Computed values

[DFT-LDA] rutile TiO2 with 2 Ti replaced by La and 1 oxygen vacancy in a supercell of 8 formula units, lowest-energy configuration found, (101) film coherently strained to MoO2, space group P1, ideal rutile axes (remark: not checked against measurements; the rutile cell is probably only metastable; the rutile cell is partly reconstructed; for one orientation of the dopants; the film keeps a shear from its dopants' order; undoped rutile TiO2 comes out much too soft; includes local shifts around the defects): P_ion (formal charges) = 10.6 μC/cm²
[r²SCAN+rVV10] Fe_3/β-Si3N4(10-10), NH2 density 4.5 nm⁻², NH density 4.5 nm⁻², lowest in energy among the flat-lying isomers (remark: may include a change of the surface itself; an atom lies within the surface; the flat form isn't level): minimum Fe-Fe interatomic distance in the cluster = 2.26 Å, shortest distance to a surface N atom = 2.04 Å, overall charge state of the cluster from Bader charge analysis = 0.55 e, sum of the Hirshfeld spin moments of the cluster atoms = 8.1 μB, adhesion energy of the cluster to the support, without cluster relaxation energy (positive = attractive) = 2.40 eV
[rev-vdW-DF2//r²SCAN+rVV10] OH-terminated anatase TiO2(001) with 4.7 terminal OH groups per nm², reaction O-H* + Ti(OtBu)4 → O-Ti(OtBu)3* + tBuOH (first ligand exchange), lateral cell area of 1.28 nm² (remark: not checked against measurements; crowded by its periodic images): ΔE_ads before reaction (negative if bound) = -1.17 eV
[r²SCAN+rVV10 on rev-vdW-DF2 geometries] bare Rh(111), ordered monolayer of the phosphonic acid C11H23O3P (R-PO(OH)2 → RPO3H* + ½ H2, R = undec-10-enyl), 3.22 molecules per nm², 1 per cell (remark: this kind of calculation missed its lab check; such changes were mostly too negative): work function change upon coating = -1.06 eV
[r²SCAN+rVV10//rev-vdW-DF2] the reaction Ru(acac)2(CO)2* + O* → Ru(CH3C(O)CHC(CH2)O)(acac)(CO)2* + OH* on Ru(0001) precovered with 5.0 O per nm², 1.59 nm² cell, acac: acetylacetonate (remark: the same calculation in rev-vdW-DF2 missed its lab check on clean surfaces' barriers; the clean surface's cell may differ in width): ΔETS relative to the clean surface (gas-phase reference for both) = 0.73 eV
[r²SCAN-D4/SMD//B3LYP-D4] the aqueous cleavage of the Si-H bond of SiH(NH2)2-H (a cluster model of hydrogen-rich nitride or polysilazane) by OH⁻, 3 further explicit waters, etchant at 1 mol/L, associative path (remark: this method missed its lab check): G(product complex) − G(separated reactants) at 25 °C = -83.0 kJ/mol
[HSE] F on O's site in amorphous InGaZnO4 of low density (4.75 g/cm³), mean over 4 sites with 2 In + 1 Ga around the defect's anion (remark: a learned potential made the glass; not checked against measurements; a lower hop is often missed; one hop doesn't show how mobile it is): minimum hopping barrier Eb of F in charge state +1 = 1.80 eV
[rev-vdW-DF2//r²SCAN+rVV10] α-cristobalite SiO2(101) with 4.9 single silanols per nm², reaction O-Sn(NMe2)3* + H2S → O-Sn(NMe2)2(SH)* + HNMe2 (co-reactant's ligand exchange; following O-H* + Sn(NMe2)4 → O-Sn(NMe2)3* + HNMe2; the grafted Sn is bonded to one O of the surface), 1.63 nm² cell (remark: r2SCAN+rVV10 missed its lab check on barriers): Ea, measured from an intermediate = 0.19 eV, ETS relative to the separated reactants = -0.35 eV, E(TS) − E(adsorbed products) = 0.35 eV, largest energy rise from any state to any later state along the reaction coordinate, including product desorption = 0.19 eV
[DD-PBE0 on HSE06 geometries] alpha-Al2O3 (R-3c), interstitial Ta, charge +1, spin 1, about S6 symmetry, nucleus: Al with 6 O at 1.83 to 1.98 Å, 3.69 Å from the atom with the most spin, mean of 6 alike (remark: the sign means little, as η is near 1): ²⁷Al quadrupolar coupling constant = 3.25 MHz
[r²SCAN] In vacancy in the interface region of HfO2 on In-terminated InAs(001), in the InAs slab, 0.2 Å away from its lower cation-terminated (001) boundary with HfO2 (interface no. 2), bonded neighbours 2 As and 3 O (remark: one site in one model; one charge is only metastable; includes a wider rearrangement of the stack; the defect moves or rebonds away from this site; the same calculation in HSE06 missed its lab check): thermodynamic charge transition level ε(-1/-2) referenced to the InAs valence band maximum = 0.45 eV
[r²SCAN+rVV10//rev-vdW-DF2] the reaction H2* + Cl* → HCl* + H* on Al-terminated RuAl(100) precovered with 5.6 Cl per nm², 1.07 nm² cell (remark: the same calculation in rev-vdW-DF2 missed its lab check on clean surfaces' barriers; the search may have missed a lower arrangement of the layer): activation energy Ea (reference: reactants adsorbed separately) = 1.20 eV
[rev-vdW-DF2] Ni-terminated δ-Ni2Si(100) (axes b < a < c) precovered with 2.9 CH2CHCH2 per nm² with adsorbed atomic I, lateral cell area: 1.05 nm² (remark: the layer rearranges into a higher form than its reference, and a lower one may exist): total net Bader charge summed over the adsorbate atoms = -0.31 e, work function shift upon adsorption = 0.19 eV, highest adsorbate normal-mode frequency (harmonic approximation) = 117 cm⁻¹
[PBE0-D3(BJ)//ωB97X-D3(BJ)] gas-phase dissociation AlMe2(hmds) → AlMe2 + hmds, hmds: bis(trimethylsilyl)amido (remark: not checked against measurements): ΔE_diss(0 K) = 4.69 eV
[r²SCAN] rhombohedral LiNbO3 (No. 161), point defect Pd_i (remark: the spin is unsure; a lower state may be missing; the guest may have taken a host atom's site): unpaired-electron count n_unp at a net charge of +4 = 0.0, unpaired-electron count n_unp at a net charge of +3 = 1, unpaired-electron count n_unp at a net charge of +2 = 2, unpaired-electron count n_unp at a net charge of 0 = 0.0, Pd site-projected magnetic moment inside the PAW augmentation sphere, defect charge +3 = 0.60 μB, Pd site-projected magnetic moment inside the PAW augmentation sphere, defect charge +2 = 1.30 μB
[r²SCAN+rVV10] GeS2 in the amorphous state, reaction Ge-S + NH3 → Ge-NH2 + H-S of one molecule with one Ge-S bond, at the saddle point for breaking a typical 2.21 Å bond between the Ge under attack (4 S neighbors) and the leaving S (2 Ge neighbors, bond angle 99°) (remark: a learned potential made the glass): partial charge of the attacked germanium from Bader analysis = 1.55 e, net Bader charge on the departing S = -0.56 e, Bader charge of the nitrogen from the molecule = -1.29 e, atoms-in-molecules (AIM) net charge of the transferred hydrogen = 0.28 e
[r²SCAN] wurtzite-phase ZnO in which sulfur occupies 8.33% of the anion positions, stress-free conditions, Zn48O44S4 computational cell, concerted polarization reversal of the whole cell via the layered hexagonal geometry (remark: the same calculation in r2SCAN+rVV10 missed its lab check; real films switch at far lower fields): forward intrinsic coercive field (maximum-slope estimate from the switching path) = 23.2 MV/cm, intrinsic Ec from the steepest slope of the path (backward) = 23.3 MV/cm
[r²SCAN-D4/SMD//B3LYP-D4] Si–Si oxidation reaction between the HO2⁻ anion and the Si(OH)3–SiH(SiH3)2 molecular cluster model of silicon in water, stepwise oxidation mechanism, 3 additional explicit waters, etchant concentration 1 mol/L (remark: this method missed its lab check; the change with temperature is unreliable): log10 of the Eyring rate constant per bond (s⁻¹) at 80 °C and 1 M etchant = 7.3
[r²SCAN] diffusion of the interstitial H along the (10-11) twin boundary in WC-type TaN (remark: not checked against measurements): migration energy along [1-210] = 2.53 eV, migration energy along [10-1-2] = 3.31 eV, migration barrier along the easiest direction, referenced to bulk = 0.39 eV, migration barrier in the easiest direction minus the bulk's, plus the segregation energy = -0.79 eV
[r²SCAN on HSE06 geometries] zincblende SiGe, point defect Ir_Si, an ordered alloy, charge 0, spin 1/2, about C3v symmetry, nucleus: Si with 4 Ge at 2.39 to 2.40 Å, 4.03 Å from the atom with the most spin, mean of 3 alike (remark: the isotropic part lacks core polarization): ²⁹Si Fermi contact term = -51.1 MHz, ²⁹Si anisotropic hyperfine parameter b (with A∥ = a + 2b) = -5.41 MHz
[r²SCAN] amorphous In-Ga oxide (In:Ga = 2:1), O atom (bonded to 3 In and 1 Ga; 3.48 Å from the defect) at an O vacancy (charge 0; the missing O was bonded to 1 In and 2 Ga; nearest metals Ga at 1.7 Å, Ga at 2.0 Å, In at 2.4 Å, In at 2.9 Å and Ga at 3.7 Å) (remark: not checked against measurements; a learned potential made the glass; it may ionize in a larger cell; with the core hole its sign may differ): initial-state O 1s core-level shift (CLS) from the mean O binding energy in the defect-free film = 0.30 eV, initial-state contribution to the O 1s binding energy shift, referenced to the same atom with no defect present = -0.09 eV
[HSE06 on r²SCAN geometries] non-crystalline In–Ga–Zn oxide with [In]:[Ga]:[Zn] = 2:1:3, O atom (bonded to 1 In and 3 Zn; 3.29 Å from the defect) at an O vacancy holding one H (charge +1; as H on metal; the missing O was bonded to 1 In, 1 Ga and 2 Zn; nearest metals Zn at 1.8 Å, Zn at 1.9 Å, In at 2.2 Å, Ga at 2.3 Å and Zn at 3.4 Å) (remark: such values missed their lab check; a learned potential made the glass): C_Q (e²qQ/h) of ¹⁷O = -3.22 MHz
[B3LYP-D4/C-PCM] the aqueous cleavage of the Si-H bond of SiH(CH3)2-H (a cluster model of hydrogen-rich SiC or SiCO) by HF, 3 further explicit waters, etchant at 1 mol/L, direct path with no adduct (remark: this method missed its lab check): Gibbs energy change at 25 °C on going from the structure at the foot of the ωB97M-V barrier to the one at its top = 122.3 kJ/mol
[r²SCAN] V_O near an interface of HfO2/SiO2/Si(001), 4.6 Å into the amorphous HfO2 from interface 3, the second interface of SiO2 with HfO2, at a site bonded to 3 Hf, Fermi level at the VBM of Si, against O2 molecules (remark: one site in one model; includes a wider rearrangement of the stack; not converged with the cell's size; a lower structure may be missing; not checked against measurements): formation energy (q = +2) = 5.65 eV
[r²SCAN on r²SCAN+rVV10 geometries] MgSiO3 in the amorphous state, reaction Mg-O + H2 → Mg-H + H-O of one molecule with one Mg-O bond, at one 2.02 Å Mg–O bond chosen for a low-energy product, with the attacked Mg bonded to 5 O and the leaving O bonded to 1 Si and 2 Mg at 91° and 137° to the bond (remark: barely checked against measurements; a learned potential made the glass; other bonds change too; probably about 0.2 eV too low, to judge by coupled cluster on molecules; the search is unsure in glasses with a metal): activation energy relative to the molecule's lowest-energy state next to the bond = 2.25 eV
[r²SCAN with HSE06 band edges] Al8SbAs7 (No. 216), point defect Zr_Al, ordered alloy, 16e site, CN = 4 (As), mean bond 2.48 Å (remark: a further charge may be stable; this method missed its lab check): maximum stable charge state = 1 e, lower limit of the stable charge states = 0.00 e
[GGA-PBEsol] hydroxylated (001) surface of monoclinic ZrO2 with 7.5 bridging OH groups per nm², band of the symmetric C-H stretch of CH3 bonded to Si (3 modes per cell) at the reacting site after the step O-H* + SiMe3(NMe2) → O-SiMe3* + HNMe2, A_cell = 1.1 nm² (remark: not checked against measurements; the product may have lower forms): out-of-plane IR intensity per cell = 1.2 km/mol
[r²SCAN] AlN, Zn_Al-Ti_Al pair, most stable geometry for each charge state (remark: its two charges lie on unlike sites or axes; not checked against measurements): transition level ε(0/−1) measured from the VBM = 3.76 eV, pressure coefficient of the energy separation from the VBM up to the (0/-1) level = 13 meV/GPa, ∂(E_CBM − ε(0/-1))/∂P = 29 meV/GPa
[r²SCAN molecular dynamics] chlorinated monoclinic HfO2(-111), with 2.3 terminal Cl and 6.9 bridging Cl per nm², recoil ejection of O from the surface, kick 50° from the outward normal at a random open azimuth to the O atom, which has 3 O-Hf bonds to the surface and lies 2.20 Å below the highest atom, 1.31 nm² cell at 0 K, one trajectory after a recoil of 14.02 eV (remark: may be off, as the trajectory didn't conserve energy well): O kinetic energy perpendicular to the surface at 6.41 fs = 5.48 eV, O kinetic energy perpendicular to the surface at 12.99 fs = 3.68 eV, O kinetic energy perpendicular to the surface at 22.59 fs = 1.49 eV, O kinetic energy perpendicular to the surface at 36 fs = 1.08 eV, O kinetic energy perpendicular to the surface at 49.25 fs = 0.88 eV, O kinetic energy perpendicular to the surface at 69.83 fs = 0.26 eV
[LAK on r²SCAN geometries] In2O3 in the amorphous state, O atom (bonded to 3 In; 2.57 Å from the defect) at interstitial H (charge -1; as H on metal; nearest metals In at 1.9 Å, In at 2.0 Å, In at 2.8 Å, In at 3.0 Å and In at 3.3 Å) (remark: such values missed their lab check; a learned potential made the glass; usually not the lowest form at this charge): C_Q (e²qQ/h) of ¹⁷O = 3.56 MHz
[transition-state theory on rev-vdW-DF2//r²SCAN+rVV10] bare GaP(110), etch step *PH + HCl(g) → Cl (on 1 Ga) + *PH-H (HCl splitting its H-Cl bond; once the site has reacted with 1 HCl), 1.25 nm² cell (remark: not checked against measurements): log10 of the pseudo-first-order rate constant in s⁻¹ per free site, from the gas at 1 Torr and 250 °C = 1.9, log10 of the pseudo-first-order rate constant in s⁻¹ per free site, from the gas at 1 Torr and 600 °C = 2.4, log10 of the surface reaction rate constant in s⁻¹ at 25 °C, from the adsorbed state = -1.2, log10 of the surface reaction rate constant in s⁻¹ at 250 °C, from the adsorbed state = 5.0, log10 of the surface reaction rate constant in s⁻¹ at 600 °C, from the adsorbed state = 8.3
[HSE] monoclinic HfO2 (P21/c) alloyed with Y and V at 6.25% and 6.25% of the metal sites, respectively, stress-free, Hf28Y2V2O64 SQS supercell, one configuration: mean static dielectric constant at fixed strain = 19.4, lowest principal static dielectric constant at constant strain = 14.9, intermediate principal clamped static permittivity ε^S = 20.2, maximum principal value of the clamped static dielectric tensor (constant strain) = 23.0
[transition-state theory on r²SCAN+rVV10] single niobium adatom at an A-type step, with its square microfacet, on Ir(111) (remark: this method missed its lab check on barriers; the prefactor is assumed, and may be tenfold off): exchange-mediated step-descent rate per path, 25 °C = 38 s⁻¹, exchange-mediated step-descent rate per path, 100 °C = 5900 s⁻¹, exchange-mediated step-descent rate per path, 250 °C = 1.9e+06 s⁻¹, exchange-mediated step-descent rate per path, 400 °C = 4.6e+07 s⁻¹